Computed values

formula & symmetry & system & method & remark & result \\
\hline
MoSSe & - & 2D sheet, biaxially strained in plane by +2% & GFN1-xTB (tight binding) & - & lowest q = 0 optical phonon frequency ν$_{opt}$ (minus sign if imaginary) 98.02 1/cm \\
orthorhombic K$_{2}$PbAs$_{2}$ & Ibam & with the lattice vectors of K$_{2}$GeAs$_{2}$ & PET-OMAD-S (machine-learned potential) & - & lowest q = 0 optical phonon frequency ν$_{opt}$ (minus sign if imaginary) 48.80 1/cm \\
tetragonal AgZn$_{2}$InS$_{4}$ & I$\bar{4}$2m & - & SevenNet-0 (machine-learned potential) & - & lowest q = 0 optical phonon frequency ν$_{opt}$ (minus sign if imaginary) 64.18 1/cm \\
wurtzite aluminum nitride & - & uniaxial strain ε = +1% along [0001] & PBE+D2 & - & lowest q = 0 optical phonon frequency ν$_{opt}$ (minus sign if imaginary) 225.0 1/cm \\
monoclinic Si$_{2}$GeP$_{4}$ & P2$_{1}$/m & - & PET-MAD-S 1.6 (machine-learned potential) & - & lowest q = 0 optical phonon frequency ν$_{opt}$ (minus sign if imaginary) -107.0 1/cm \\
rhombohedral ScGa$_{3}$O$_{6}$ & R3 & - & SevenNet-l3i5 (machine-learned potential) & - & lowest q = 0 optical phonon frequency ν$_{opt}$ (minus sign if imaginary) 145.2 1/cm \\
trigonal Au$_{2}$CuInSn & P3m1 & - & PET-OMAD-S (machine-learned potential) & - & lowest q = 0 optical phonon frequency ν$_{opt}$ (minus sign if imaginary) 50.60 1/cm \\
tetragonal Hf$_{2}$Ti$_{2}$MoN$_{5}$ & I4mm & - & PET-OMat-S (machine-learned potential) & - & lowest q = 0 optical phonon frequency ν$_{opt}$ (minus sign if imaginary) -60.93 1/cm \\
zinc-blende GaAs & F-43m & +3% uniaxial strain along [110], other dimensions held & PBE & - & lowest q = 0 optical phonon frequency ν$_{opt}$ (minus sign if imaginary) 241.3 1/cm \\
hexagonal SrAu$_{2}$ & P6/mmm & (0001) biaxial strain, ε = -1.5% & r²SCAN & - & lowest q = 0 optical phonon frequency ν$_{opt}$ (minus sign if imaginary) 44.33 1/cm \\
ZnSb2 & Pa-3 & - & MACE-MPA-0 (machine-learned potential) & - & lowest q = 0 optical phonon frequency ν$_{opt}$ (minus sign if imaginary) 10.61 1/cm \\
monoclinic HfTi$_{2}$NbN$_{4}$ & P2/m & - & PET-OMat-S (machine-learned potential) & - & lowest q = 0 optical phonon frequency ν$_{opt}$ (minus sign if imaginary) 36.28 1/cm \\
LiBi & P4/mmm & at 4 GPa & CHGNet 0.3.0 (machine-learned potential) & doubtful: it relaxed to a cell whose proportions differ from the given one's by over 8% & lowest q = 0 optical phonon frequency ν$_{opt}$ (minus sign if imaginary) 214.5 1/cm \\
KCuH3 & I4/mcm & +3% biaxial strain in the (001) plane, other dimensions held & PET-OMAD-S (machine-learned potential) & - & lowest q = 0 optical phonon frequency ν$_{opt}$ (minus sign if imaginary) 92.47 1/cm \\
rhombohedral YAlN$_{2}$ & R$\bar{3}$m & - & PBEsol & - & lowest q = 0 optical phonon frequency ν$_{opt}$ (minus sign if imaginary) 167.3 1/cm; average high-frequency dielectric constant 8.186 \\
α-germanium monotelluride & R3m & (11$\bar{2}$0) biaxial strain, ε = -0.8% & LDA & - & lowest q = 0 optical phonon frequency ν$_{opt}$ (minus sign if imaginary) 81.05 1/cm \\
tetragonal NbWCSi & P4/mmm & - & MACE-MPA-0 (machine-learned potential) & - & lowest q = 0 optical phonon frequency ν$_{opt}$ (minus sign if imaginary) -249.6 1/cm \\
trigonal Al$_{4}$Te$_{2}$SeS & P3m1 & - & PBE+D3(BJ) & - & lowest q = 0 optical phonon frequency ν$_{opt}$ (minus sign if imaginary) 22.84 1/cm \\
wurtzite ZnO & P63mc & - & LDA & - & lowest q = 0 optical phonon frequency ν$_{opt}$ (minus sign if imaginary) 87.36 1/cm \\
NaBr2F & P4/mmm & - & PET-MAD-S 1.6 (machine-learned potential) & - & lowest q = 0 optical phonon frequency ν$_{opt}$ (minus sign if imaginary) 53.19 1/cm \\
orthorhombic MnFe$_{2}$Pd$_{3}$Ni$_{6}$ & Pmm2 & - & PET-OMat-S (machine-learned potential) & - & lowest q = 0 optical phonon frequency ν$_{opt}$ (minus sign if imaginary) 87.69 1/cm \\
cubic RuGe$_{2}$ & Fm$\bar{3}$m & - & PET-OMat-S (machine-learned potential) & - & lowest q = 0 optical phonon frequency ν$_{opt}$ (minus sign if imaginary) 152.0 1/cm \\
rhombohedral Co$_{3}$Cu$_{4}$ & R$\bar{3}$m & - & MEAM (force field) & - & lowest q = 0 optical phonon frequency ν$_{opt}$ (minus sign if imaginary) 51.33 1/cm \\
α-quartz SiO2 & P3221 & +2% biaxial strain in the (0001) plane & non-SCC DFTB (tight binding) & - & lowest q = 0 optical phonon frequency ν$_{opt}$ (minus sign if imaginary) 96.50 1/cm \\
tetragonal ordered HgSe$_{0.8}$Te$_{0.2}$ & I$\bar{4}$m2 & - & LDA & - & lowest q = 0 optical phonon frequency ν$_{opt}$ (minus sign if imaginary) 15.87 1/cm \\
cubic NiHgF$_{3}$ & Pm$\bar{3}$m & - & MACE-MPA-0 (machine-learned potential) & - & lowest q = 0 optical phonon frequency ν$_{opt}$ (minus sign if imaginary) 49.11 1/cm \\
tetragonal InGaPAs & P$\bar{4}$m2 & - & GFN1-xTB (tight binding) & - & lowest q = 0 optical phonon frequency ν$_{opt}$ (minus sign if imaginary) 39.56 1/cm \\
HfSSe & - & 2D sheet, biaxially strained in plane by +2.4% & PBEsol & - & lowest q = 0 optical phonon frequency ν$_{opt}$ (minus sign if imaginary) 109.7 1/cm \\
trigonal ScInAl$_{2}$N$_{4}$ & P3m1 & -2.25% biaxial strain in (11$\bar{2}$0), no Poisson relaxation & PBE & - & lowest q = 0 optical phonon frequency ν$_{opt}$ (minus sign if imaginary) 79.94 1/cm; average high-frequency dielectric constant 5.820; n$_{∞}$ (orientational average) 2.413 \\
w-boron nitride & P6$_{3}$mc & - & SevenNet-0 (machine-learned potential) & - & lowest q = 0 optical phonon frequency ν$_{opt}$ (minus sign if imaginary) 431.7 1/cm \\
zinc-blende aluminum arsenide & F$\bar{4}$3m & (001) biaxial strain, ε = -2% & r²SCAN & - & lowest q = 0 optical phonon frequency ν$_{opt}$ (minus sign if imaginary) 365.4 1/cm \\
rhombohedral ordered Sn$_{0.3}$Si$_{0.7}$ & R3m & - & PET-OMAD-S (machine-learned potential) & - & lowest q = 0 optical phonon frequency ν$_{opt}$ (minus sign if imaginary) 33.46 1/cm \\